At the r2SCAN level, AgAuGa2S4 (I-4) shows an average Bader volume of Ag of 21.3 Å^3, an average Bader volume of Au of 24.9 Å^3, an average Bader volume of Ga of 12.5 Å^3 and an average Bader volume of S of 24.8 Å^3.

At the r²SCAN+rVV10 level, orthorhombic SbAsS3 (Pnma) shows an average Bader volume of Sb of 22.8 Å^3, an average Bader volume of As of 16.5 Å^3 and an average Bader volume of S of 26.3 Å^3.

At the r2SCAN level, orthorhombic ScVCo (Imma) shows an average Bader volume of Sc of 11.0 Å^3, an average Bader volume of V of 14.5 Å^3 and an average Bader volume of Co of 18.7 Å^3.

At the r²SCAN+rVV10 level, orthorhombic SrGdCuTe2S (Cmcm) shows an average Bader volume of Sr of 19.6 Å^3, an average Bader volume of Gd of 17.3 Å^3, an average Bader volume of Cu of 15.1 Å^3, an average Bader volume of Te of 39.6 Å^3 and an average Bader volume of S of 27.1 Å^3.

At the r2SCAN level, RbScCr2O8 (C2/m) shows an average Bader volume of Rb of 27.0 Å^3, an average Bader volume of Sc of 8.4 Å^3, an average Bader volume of Cr of 7.3 Å^3 and an average Bader volume of O of 17.9 Å^3.

At the r2SCAN level, Ti3NbAu2C2 (P3m1) shows an average Bader volume of Ti of 9.3 Å^3, an average Bader volume of Nb of 13.2 Å^3, an average Bader volume of Au of 23.3 Å^3 and an average Bader volume of C of 12.6 Å^3.

At the r2SCAN level, SrCaSn (Pnma) shows an average Bader volume of Sr of 24.0 Å^3, an average Bader volume of Ca of 17.1 Å^3 and an average Bader volume of Sn of 63.9 Å^3.

At the r2SCAN level, ScRuPtIn (F-43m) shows an average Bader volume of Sc of 9.7 Å^3, an average Bader volume of Ru of 19.4 Å^3, an average Bader volume of Pt of 22.4 Å^3 and an average Bader volume of In of 15.2 Å^3.